First-principles data

Within DFT-HSE06, LaCdSi$_2$ [P-3m1] (remark: without LO-TO splitting) is found to have a highest Γ-point phonon frequency of 292 cm^-1.